Simulation summary

Task: estimate the HSE06 on r²SCAN geometries result for an In atom (neighbours O at 2.08, 2.10, 2.23, 2.26 and 2.28 Å; nearest metal Zn at 3.03 Å; 6.22 Å from the defect) at an O vacancy holding one H (charge 0; as H on metal; the missing O was bonded to 1 Ga and 2 Zn; nearest metals Ga at 1.9 Å, Zn at 1.9 Å, Zn at 2.2 Å, Zn at 3.4 Å and Ga at 3.8 Å) in amorphous InGaZnO4 (remark: not checked against measurements; a learned potential made the glass; it may ionize in a larger cell; this method's Ga and In couplings were 30 to 70% too small in two measured radicals; the isotropic part lacks core polarization; this form is never the stable one in HSE06).
Answer: isotropic ¹¹⁵In hyperfine coupling 55.8 MHz, principal ¹¹⁵In hyperfine value (smallest in size) 55.5 MHz, principal ¹¹⁵In hyperfine value (middle in size) 55.5 MHz and principal ¹¹⁵In hyperfine value (largest in size) 56.4 MHz

Q: What does DFT-r2SCAN give for an In atom (neighbours O at 2.07, 2.10, 2.17, 2.22 and 2.24 Å; nearest metal In at 3.26 Å; 4.4 Å from the defect) at an O vacancy holding one H (charge 0; as H on metal; the missing O was bonded to 3 In; nearest metals In at 2.0 Å, In at 2.0 Å, In at 2.3 Å, Zn at 2.8 Å and Zn at 3.0 Å) in amorphous In-Ga-Zn oxide (In:Ga:Zn = 4:2:3) (remark: not checked against measurements; a learned potential made the glass; it may ionize in a larger cell; this method's Ga and In couplings were 30 to 70% too small in two measured radicals; the isotropic part lacks core polarization; this form is never the stable one in HSE06)?
A: The isotropic ¹¹⁵In hyperfine coupling is 181 MHz, the principal ¹¹⁵In hyperfine value (smallest in size) is 180 MHz, the principal ¹¹⁵In hyperfine value (middle in size) is 180 MHz and the principal ¹¹⁵In hyperfine value (largest in size) is 182 MHz.